Calculated properties

Hf₅Pb₃Si₈O₃₂ in P4̄m2, no. 115; HSE06 hybrid DFT; theoretical band gap Eg 3.1 eV
SnMnCa₂O₆ in P2₁/c, no. 14; r2SCAN+U; theoretical band gap Eg 2.0 eV
Ni₂CoB₃ in Cmcm, no. 63; r2SCAN meta-GGA; theoretical band gap Eg 0.0 eV
Al₂AsP in P4̄m2, no. 115; HSE06 hybrid DFT; theoretical band gap Eg 1.9 eV
SrSi₄O₉ in P2₁, no. 4; an optimally tuned hybrid with spin-orbit coupling; theoretical band gap Eg 8.7 eV
Ga₁₅In₁₆Si₂P₃₁ in Pm, no. 6; HSEsol; theoretical band gap Eg 0.5 eV
Sc₂Pr₂SrO₇ in Cmc2₁, no. 36; HSE06 hybrid DFT (remark: 4f levels left out); theoretical band gap Eg 5.6 eV
HgP₂ in P6₃/mmc, no. 194; r2SCAN+rVV10; theoretical band gap Eg 0.4 eV
ZrScGe₂ in I4₁md, no. 109; r2SCAN+rVV10; theoretical band gap Eg 0.0 eV
SrTeO₃ in P2₁/c, no. 14; r2SCAN meta-GGA; theoretical band gap Eg 4.1 eV
Al₇AuF₂₄ in P1̄, no. 2, NM calculation; r2SCAN0; theoretical band gap Eg 3.6 eV
HfTe3O8 in Ia-3; HSE06 hybrid DFT; theoretical band gap Eg 5.3 eV